[DFT (r2SCAN)] Cu3InO6 (R-3): formation energy = -0.69 eV atom⁻¹
[DFT (r2SCAN)] Be4Ni3Al5O16(001) slab (P1) (remark: may be polar): γ_surf = 1.89 J/m2
[r2SCAN+rVV10] Th4AuAs3 (R-3m): mass per unit volume = 10.28 g/cm^3, signed distance to the hull of all other phases (positive above) = 44 meV atom⁻¹, cohesive energy Ec = 6.12 eV atom⁻¹, total DOS at the Fermi energy = 0.58 per eV per atom
[RPBE] Sr3NiPt5 (P-3m1), compare: mixture: RPBE equilibrium volume = 20.41 Å^3/atom, ΔEf (RPBE) = -0.716 eV atom⁻¹
[DFT (r2SCAN)] TaCrC (P4/nmm): mass per unit volume = 11.40 g/cm^3, signed distance to the hull of all other phases (positive above) = 32 meV atom⁻¹, cohesive energy Ec = 6.78 eV atom⁻¹, total DOS at the Fermi energy = 0.33 per eV per atom
[DFT (r2SCAN)] LiFeRh2 (Fm-3m): magnetization M = 0.00 μ_B/atom
[r2SCAN+rVV10] ScMoSbO6 (Pc): maximum local magnetic moment = 0.56 μ_B, saturation magnetization = 0.00 T
[r2SCAN+rVV10] HfOsIrGa (F-43m): modulus of rigidity = 123 GPa, elastic modulus (E) = 318 GPa
[hybrid DFT (HSE06)] AlTiTaO6 (P21212): calculated minimum direct band gap = 4.31 eV, bandgap calculated with spin–orbit coupling (SOC) = 4.21 eV
[DFT (r2SCAN)] Mg3In2N4 (P21/c), no spin: mass per unit volume = 5.02 g/cm^3, cohesive energy Ec = 3.70 eV atom⁻¹
[DFT (r2SCAN)] Zr2SiN4 (P-4m2): mass per unit volume = 5.32 g/cm^3, signed distance to the hull of all other phases (positive above) = 164 meV atom⁻¹, cohesive energy Ec = 6.50 eV atom⁻¹, total DOS at the Fermi energy = 0.26 per eV per atom
[DFT (r2SCAN)] La2CoSn4 (Amm2): formation energy = -0.62 eV atom⁻¹
[DFT (r2SCAN)] TiGe3N5 (P63/mmc): mass per unit volume = 5.51 g/cm^3, signed distance to the hull of all other phases (positive above) = 283 meV atom⁻¹, cohesive energy Ec = 4.76 eV atom⁻¹, total DOS at the Fermi energy = 0.27 per eV per atom
[DFT (r2SCAN)] double perovskite BYNO: formation energy = -3.40 eV atom⁻¹
[DFT (r2SCAN)] Sr3AuPO2 (Pmm2): atomic volume = 20.7 Å^3/atom
[r2SCAN+rVV10] InGaSnGe2Te(012) slab (Pmma): γ_surf = 0.70 J/m2
[r2SCAN+U] Fe3MoO6 (R-3): atomic volume = 10.6 Å^3/atom
[DFT (r2SCAN)] MgNiH2 (P4/mmm): incompressibility = 102 GPa
[DFT (r2SCAN)] cubic lanthanum oxide (Ia-3), no spin: calculated minimum direct band gap = 4.05 eV; vs experimental value: La2O3 (C-form, Ia-3): optical gap 5.6 eV (film, onset of strong absorption, UV absorption edge)
[r2SCAN+rVV10] Zn3HfPN5 (P21/c): formation energy = -0.73 eV atom⁻¹
[DFT (r2SCAN)] MgNb (P4/nmm): magnetization M = 0.00 μ_B/atom
[DFT (r2SCAN)] LiMnGe (F-43m): signed distance to the hull of all other phases (positive above) = 119 meV atom⁻¹, total DOS at the Fermi energy = 0.22 per eV per atom
[DFT (r2SCAN)] ZrNbSi2 (Pmn21): magnetization M = 0.00 μ_B/atom
[diffusion Monte Carlo on cohesion (with LDA's fixed nodes, against r2SCAN)] LiSbF6 (R-3): DMC correction to E_coh = 0.11 eV atom⁻¹